r²SCAN run on amorphous In-Ga-Zn-O (In:Ga:Zn = 5:1:6), O atom (bonded to 1 In and 2 Zn; 3.20 Å from the defect) at an O vacancy with one H 3.7 Å away (charge -1; as H on metal; the missing O was bonded to 2 In and 2 Zn; the metals nearest to the vacant site are Zn at 1.8 Å, In at 2.0 Å, Zn at 2.3 Å, In at 2.7 Å and In at 3.4 Å) (remark: such values missed their lab check; a learned potential made the glass; it may ionize in a larger cell; metals trap two of the electrons, and in HSE06 such forms are almost never as stable as charge +1) finished: ¹⁷O quadrupole coupling constant (C_Q) = -4.02 MHz, quadrupole asymmetry parameter η = 0.78
optB88-vdW on rev-vdW-DF2 geometries run on bare Rh(111) substrate, ordered monolayer of the phosphonic acid C10H6F17O3P (R-PO(OH)2 → RPO3* + H2, R = 1H,1H,2H,2H-perfluorodecyl), 3.22 × 10¹⁴ molecules/cm², 2 per cell (remark: this kind of calculation missed its lab check; such changes were mostly too negative; noisy by about 0.05 eV) finished: overlayer-induced change in work function ΔW = 1.13 eV
harmonic transition-state theory on RPBE//rev-vdW-DF2 run on H₂O* dissociation to OH* + H* on F/Mo(321) with 10.8 F atoms/nm², cell cross-section 1.11 nm^2 (remark: the barrier may be too high, as the path starts above the reactants' lowest state; the layer rearranges into a higher form than its reference, and a lower one may exist) finished: log10 of the forward rate constant in s⁻¹ at 200 °C = 4.0, log10 of the forward rate constant in s⁻¹ at 300 °C = 5.4, log10 of the forward rate constant in s⁻¹ at 400 °C = 6.4, log10 of the reverse reaction rate per site in s⁻¹ at unit coverages and 300 °C = 1.9, log10 of the reactive sticking coefficient at 300 °C, neglecting site blocking by the layer = -10.6
rev-vdW-DF2//r²SCAN+rVV10 run on bare alpha-Al₂O₃(0001), etch step SF6(g) → 3 F (each on 1 Al) + SF3 (near the surface, with no covalent bond to it), where the SF3 is held as a cation (SF6 breaking its S-F bond), 1.37 nm^2 surface supercell (remark: not checked against measurements; a spin crossing wasn't calculated; the saddle may be that of another motion) finished: ΔE‡ relative to the adsorbed state = 0.45 eV, TS energy relative to separated reactants = 0.13 eV, reverse barrier = 3.32 eV, overall barrier (largest rise from any state to a later one) = 0.45 eV
rev-vdW-DF2 run on adlayer of CuCp on Al/Cu-terminated η2-CuAl(001) (axes b < c < a), cell cross-section 1.48 nm^2 finished: Φ at 4.7 adsorbates per nm² = 4.54 eV, mean atoms-in-molecules (Bader) net charge per adsorbate at 4.7 per square nanometre = -0.60 e
HISS run on monoclinic O₂Zr, Sr-on-Zr substitution, N↑ − N↓ equivalent to 1 μB at q = -1 and 0 μB at q = -2 (remark: one charge is never the lowest (negative U)) finished: generalised configuration coordinate offset ΔQ between the -1 and -2 charge states = 2.93 amu^½ Å, max. atomic displacement, -1/-2 = 0.29 Å
HSE06 run on Ge, substitutional Si adjacent to substitutional S, at the measured lattice, charge +1, spin 1/2, about Cs symmetry, nucleus: Ge with 4 Ge at 2.42 to 2.44 Å, 2.42 Å from the atom with the most spin finished: net spin within the atom's Voronoi cell = 0.040 electrons, p-projected spin magnetization within the atom's PAW sphere = 0.008 electrons, integrated d spin density inside the atomic PAW sphere = 0.005 electrons
LAK on r²SCAN geometries run on amorphous In-Ga-Zn-O (In:Ga:Zn = 10:1:1), O atom (bonded to 3 In and 1 Ga; to 2 In and 1 Ga without the defect; 2.43 Å from the defect) at interstitial H (charge -1; as H on metal; nearest metals Zn at 1.9 Å, Ga at 2.0 Å, In at 2.1 Å, In at 3.1 Å and In at 3.1 Å) (remark: such values missed their lab check; a learned potential made the glass; usually not the lowest form at this charge) finished: ¹⁷O quadrupole coupling constant (C_Q) = 1.97 MHz